Crystal, Space group, Case, Method, Remark, Result
orthorhombic lithium titanyl phosphate, -, -, r2SCAN+rVV10, -, net spin moment 0.00 Bohr magnetons per atom
ZnIn6SiAs2Se9, P3m1, -, r2SCAN+rVV10, -, minimum optical phonon frequency at q = 0 21 cm^-1; highest Γ-point phonon frequency including LO–TO splitting 438 cm^-1; max. principal static dielectric constant εs 9.7
PbB6 (lead hexaboride), Pm-3m, -, r²SCAN, -, shear elastic modulus 94 GPa; Young's modulus E 234 GPa
ZrAsTe, P4/nmm, -, r²SCAN, -, r2SCAN logarithmically averaged phonon energy ħω_log 16.7 meV; twice the first moment of the Eliashberg function α²F(ω) in r2SCAN 102 meV²
BaB4O7 (barium tetraborate), Pmn2_1, gap: G0W0, "r2SCAN with the gap of G0W0@r2SCAN, with independent particles", -, largest principal static electronic refractive index n(0) 1.69; E0 (Wemple-DiDomenico model) 17.0 eV
Ag2PdO3, R3c, "temperature: 900, bands: hse06, carriers: electrons, doping: 19", perturbation theory (r2SCAN), -, electronic contribution to the dielectric constant as entered in AMSET 12.8
YMgAu2, Fm-3m, -, "Meep, on r2SCAN", -, extinction ratio of the wire grid at 193 nm 18.0 dB; wire-grid transmission for the passed polarisation at 193 nm 27 %
Sc3Rh4Al, P4/mmm, -, PBEsol, -, net spin moment 0.00 Bohr magnetons per atom
LiLa3Y3Al3Te2Se12, P3, (20-21) surface, r2SCAN+rVV10, -, surface formation energy 0.65 J/m^2
TaW2GeSi5, C2, (100) face, r²SCAN, -, surface formation energy 1.86 J/m^2
W3O8, Cmmm, (021) face, r2SCAN+U, -, surface formation energy 0.60 J/m^2
W3Si2O12, C2/c, -, r2SCAN+U, -, mean atomic volume 15.8 Å³/atom
Sr3PbTe4, R-3m, "temperature: 600, bands: hse06, doping: 21", r2SCAN's bands fitted to HSE06's (without spin-orbit coupling), -, HSE06 energy gap Eg of the underlying band structure (overlap taken as negative) 2.32 eV
NaTiOF3, Cmc2_1, -, r2SCANh, without LO-TO splitting, highest phonon wavenumber at q = 0 (without LO–TO splitting) 968 cm^-1
Cu3VO4 (copper(I) vanadate), I-42m, -, r2SCAN+U with independent particles and r2SCAN+U's gap, -, spread in the absorption edge across light polarizations 0.06 eV; ion-clamped dielectric constant within the independent-particle approximation (IPA) 10.76; linear absorption coefficient at a wavelength of 589 nm 56.56 per μm; theoretical maximum solar cell efficiency for a film 50 nm thick 5.1 %
NiBe3, Pm-3m, -, r²SCAN, -, shear elastic modulus 74 GPa; Young's modulus E 191 GPa
CsGaTe2, C2/c, (110) surface, r2SCAN+rVV10, -, surface formation energy 0.18 J/m^2
Ho2Al, Pnma, (101) face, r²SCAN, -, work function Φ 3.39 eV
SiB2O5, P212121, -, HSE06, -, calculated energy gap 8.36 eV
Ni4Zn3Al, Im-3m, -, r²SCAN, -, ΔEf -0.34 eV atom⁻¹
CaIn4Pb5, Cmmm, (100) face, r²SCAN, -, surface formation energy 0.38 J/m^2
MoSi2 (molybdenum disilicide), P6_222, temperature: 300, Boltzmann equation in r2SCAN, -, average relative linewidth ⟨Γ/ω⟩ at room temperature from the r2SCAN phonon Boltzmann equation 0.33 %; ratio of coherence conductivity κc to total lattice thermal conductivity κL at room temperature (BTE with the r2SCAN functional) 3.40 %
Li2ThAs2, P-3m1, -, r²SCAN, without LO-TO splitting, highest phonon wavenumber at q = 0 (without LO–TO splitting) 349 cm^-1
CsCuTeS3, P2_13, -, r2SCAN+rVV10, -, ρ_calc 3.73 g/cc; energy relative to competing phases 7 meV per atom; cohesive energy 3.33 eV atom⁻¹